First-principles data

## Tl2GeS3 in No. 2, holes in the valence band
HSE06+SOC results
900 K Seebeck coefficient when doped to 1e+18 carriers per cubic centimeter: 705 uV/K
900 K Seebeck coefficient when doped to 1e+19 carriers per cubic centimeter: 506 uV/K
900 K Seebeck coefficient when doped to 1e+20 carriers per cubic centimeter: 311 uV/K
900 K Seebeck coefficient when doped to 1e+21 carriers per cubic centimeter: 130 uV/K

## α-Mg2V2O7, holes in the valence band
r2SCAN+SOC results
remark: The holes are so heavy that they may hop rather than move in bands, which the calculation assumes
900 K Seebeck coefficient when doped to 1e+18 carriers per cubic centimeter: 817 uV/K
900 K Seebeck coefficient when doped to 1e+19 carriers per cubic centimeter: 619 uV/K
900 K Seebeck coefficient when doped to 1e+20 carriers per cubic centimeter: 420 uV/K
900 K Seebeck coefficient when doped to 1e+21 carriers per cubic centimeter: 223 uV/K

## perovskite YGaO3 in Pnma, electrons
HSE06+SOC results
900 K Seebeck coefficient when doped to 1e+18 carriers per cubic centimeter: -534 uV/K
900 K Seebeck coefficient when doped to 1e+19 carriers per cubic centimeter: -337 uV/K
900 K Seebeck coefficient when doped to 1e+20 carriers per cubic centimeter: -156 uV/K

## CuAlGeS4 in I-4, electrons
HSE06+SOC results
900 K Seebeck coefficient when doped to 1e+18 carriers per cubic centimeter: -686 uV/K
900 K Seebeck coefficient when doped to 1e+19 carriers per cubic centimeter: -488 uV/K
900 K Seebeck coefficient when doped to 1e+20 carriers per cubic centimeter: -299 uV/K
900 K Seebeck coefficient when doped to 1e+21 carriers per cubic centimeter: -143 uV/K

## Na4OI2 in No. 139, holes in the valence band
r2SCAN+SOC results
remark: The holes are so heavy that they may hop rather than move in bands, which the calculation assumes
900 K Seebeck coefficient when doped to 1e+18 carriers per cubic centimeter: 873 uV/K
900 K Seebeck coefficient when doped to 1e+19 carriers per cubic centimeter: 675 uV/K
900 K Seebeck coefficient when doped to 1e+20 carriers per cubic centimeter: 477 uV/K
900 K Seebeck coefficient when doped to 1e+21 carriers per cubic centimeter: 279 uV/K

## GaPO3S in No. 1, holes in the valence band
HSE06+SOC results
900 K Seebeck coefficient when doped to 1e+18 carriers per cubic centimeter: 812 uV/K
900 K Seebeck coefficient when doped to 1e+19 carriers per cubic centimeter: 614 uV/K
900 K Seebeck coefficient when doped to 1e+20 carriers per cubic centimeter: 415 uV/K
900 K Seebeck coefficient when doped to 1e+21 carriers per cubic centimeter: 215 uV/K

## CsBeF3 in No. 62, n-type carriers
HSE06+SOC results
900 K Seebeck coefficient when doped to 1e+18 carriers per cubic centimeter: -555 uV/K
900 K Seebeck coefficient when doped to 1e+19 carriers per cubic centimeter: -358 uV/K
900 K Seebeck coefficient when doped to 1e+20 carriers per cubic centimeter: -173 uV/K

## BiInO3 in R3c, holes
r2SCAN+SOC results
900 K Seebeck coefficient when doped to 1e+18 carriers per cubic centimeter: 862 uV/K
900 K Seebeck coefficient when doped to 1e+19 carriers per cubic centimeter: 664 uV/K
900 K Seebeck coefficient when doped to 1e+20 carriers per cubic centimeter: 465 uV/K
900 K Seebeck coefficient when doped to 1e+21 carriers per cubic centimeter: 266 uV/K